Calculated properties

PBE0-D3(BJ)//ωB97X-D3(BJ) predicts that the vapor-phase ligand metathesis of HfI4 with SiCl4 giving HfClI3 and SiCl3I (remark: not checked against measurements) has an enthalpy barrier at 298 K with respect to the free reactants on the singlet potential energy surface of 92.0 kJ/mol. CCSD(T)//ωB97X-D3(BJ) gives the gas-phase conversion of Al(CH3)3 to Al(CH3)2(PH2) via protonolysis by PH3 with release of CH4 (remark: the same calculation in ωB97M-V missed its lab check on activation energies) an enthalpy barrier at 298 K with respect to the free reactants on the singlet potential energy surface of 90.0 kJ/mol. PBE0-D3(BJ)//ωB97X-D3(BJ) gives the gas-phase protolysis Ru(dmpd)2 + N2H4 → Ru(NH2NH)(dmpd) + Hdmpd (Hdmpd: 2,4-dimethyl-1,3-pentadiene, dmpd: 2,4-dimethylpentadienyl) (remark: the same calculation in ωB97M-V missed its lab check on activation energies; the saddle lies below the separated products) an enthalpy barrier at 298 K with respect to the free reactants on the singlet potential energy surface of 46.9 kJ/mol. PBE0-D3(BJ)//ωB97X-D3(BJ) predicts that the gas-phase protolysis Ir(acac)3 + HI → Ir(acac)2I + Hacac (Hacac: acetylacetone (enol), acac: acetylacetonate) (remark: the same calculation in ωB97M-V missed its lab check on activation energies) has an enthalpy barrier at 298 K with respect to the free reactants on the singlet potential energy surface of 87.5 kJ/mol. PBE0-D3(BJ)//ωB97X-D3(BJ) predicts that the formation of MoH(C6H6)(CH3)(CO)2 from Mo(C6H6)(CO)2 and CH4 by gas-phase oxidative addition (remark: the same calculation in ωB97M-V missed its lab check on activation energies; part of the path wasn't followed, so the barrier may be higher) has an enthalpy barrier at 298 K with respect to the free reactants on the singlet potential energy surface of 28.5 kJ/mol. ωB97M-V//ωB97X-D3(BJ) gives the gas-phase reaction MoCp2 + cyclo[NHSiH2NHSiH2] → MoH(cyclo[NSiH2NHSiH2])Cp2 (second reactant: a molecular model of a silazane ring of two Si; surface modeled: silicon nitride) (remark: not checked against measurements; a structure keeps a stray imaginary mode) an enthalpy barrier at 298 K with respect to the free reactants on the triplet potential energy surface of 136.1 kJ/mol. r2SCAN-D4//ωB97X-D3(BJ) gives the homogeneous gas-phase silylation step Al(CH3)3 + Si2Cl6 → Al(SiCl3)(CH3)2 + SiCl3CH3 (remark: not checked against measurements) an enthalpy barrier at 298 K with respect to the free reactants on the singlet potential energy surface of 83.9 kJ/mol. PW6B95-D3(BJ)//ωB97X-D3(BJ) predicts that Rh(Me-amd)(CO)2 + CH3OH → RhH(Me-amd)(CH3O)(CO)2 (oxidative addition, gas phase) (Me-amd: N,N'-dimethylacetamidinate) (remark: the same calculation in ωB97M-V missed its lab check on activation energies) has an enthalpy barrier at 298 K with respect to the free reactants on the singlet potential energy surface of 179.7 kJ/mol. r2SCAN-D4//ωB97X-D3(BJ) predicts that the gas-phase abstraction Zn(C2H5)2 + NH2 → Zn(CH3CH)(C2H5) + NH3 (remark: the same calculation in ωB97M-V missed its lab check on activation energies) has an activation enthalpy ΔH‡ at 298 K for the doublet pathway from isolated reactants of -3.4 kJ/mol. r2SCAN-D4//ωB97X-D3(BJ) predicts that the gas-phase protolysis Pt(CH3)Cp(OH)2 + H2O → PtCp(OH)3 + CH4 (remark: the same calculation in ωB97M-V missed its lab check on activation energies) has an enthalpy barrier at 298 K with respect to the free reactants on the singlet potential energy surface of 162.6 kJ/mol. ωB97M-V//ωB97X-D3(BJ) predicts that F + AlH(CH3)2 → HF + AlH(CH2)(CH3) (abstraction, gas phase) (remark: this method missed its lab check on activation energies; the saddle lies below the separated products) has an activation enthalpy ΔH‡ at 298 K for the doublet pathway from isolated reactants of -185.2 kJ/mol.